Computed values

When the reaction HCN* → CH* + N* on Si-terminated PtSi(011) (axes b < a < c) is calculated with harmonic transition-state theory on rev-vdW-DF2 (remark: this method missed its lab check on barriers; the surface itself rearranges; a lower minimum than the products' lies just after the saddle; a much lower path may exist), the 300 °C reverse rate constant per site at unit coverages, log10(k/s⁻¹) is 8.0.
When a Si-site vacancy in zinc-blende Si0.5Ge0.5 (an ordered alloy, charge -1, spin 3/2, about Td symmetry, nucleus: Ge with 3 Si at 2.42 Å, with the most spin, mean of 4 alike) is calculated with HSE06, the atomic spin population (Voronoi partitioning) is 0.368 electrons, the site-projected net spin of s character (PAW sphere) is 0.063 electrons, the site-projected net spin of p character (PAW sphere) is 0.152 electrons and the d-orbital spin population in the atom's PAW sphere is 0.002 electrons.
We ran CCSD(T)//ωB97X-D3(BJ) on the gas-phase dissociation Al(SiMe3)Cl → AlCl + SiMe3 (remark: not checked against measurements) and found that its BDE(0 K) is 1.05 eV.
We ran RPBE//r2SCAN+rVV10 on the reaction Sn(tfac)2* + Htfac(g) → Sn(tfac)3* + H* (on O) (tfac = trifluoroacetylacetonate) at a top Sn atom (originally bonded to 5 O) on clean SnO2(110) (rutile) (1.29 nm² surface cell) (remark: not checked against measurements; a state may be metastable; crowded by its periodic images; sensitive to the slab's thickness) and found that its reaction energy of ligand uptake is 0.84 eV.
When HfCl4 adsorbed on a bare MgO(100) slab (molecular adsorption, coverage 0.71 nm⁻²) is calculated with rev-vdW-DF2//r2SCAN+rVV10 (remark: not checked against measurements; a bond of the surface opens), the ΔE_ads (negative means binding) is -2.03 eV.
We ran r2SCAN-D4/SMD//B3LYP-D4 with no outer waters and a literature proton hydration energy on H4P2O7(aq) ⇌ H⁺(aq) + H3P2O7⁻(aq) (ligand, in any protonation state: pyrophosphate) (remark: the same calculation in ωB97M-V/SMD missed its lab check; the method's mean absolute error on like measurements is 3.4 log units) and found that its acidity constant pK_a at 25 °C is -2.0.
When the reaction CFO* → CF* + O* on Ru(0001) is calculated with harmonic transition-state theory on RPBE//rev-vdW-DF2, the base-10 logarithm of the forward reaction rate constant in s⁻¹ at 200 °C is -0.8, the base-10 logarithm of the forward reaction rate constant in s⁻¹ at 300 °C is 1.6, the base-10 logarithm of the forward reaction rate constant in s⁻¹ at 400 °C is 3.2 and the 300 °C reverse rate constant per site at unit coverages, log10(k/s⁻¹) is -4.5.
When the band of the antisymmetric deformation of CH3 bonded to N (4 modes per cell) at the reacting site after the step SiMe3(NMe2) → SiMe3* + NMe2* on Si(100)-p(2×2) (clean, buckled dimers) (cell area 1.2 nm²) is calculated with r2SCAN+rVV10 (remark: the product may have lower forms), the harmonic vibrational frequency (intensity-weighted average) is 1472 cm⁻¹ and the harmonic frequency of the deuterated isotopologue (D replacing H) is 1060 cm⁻¹.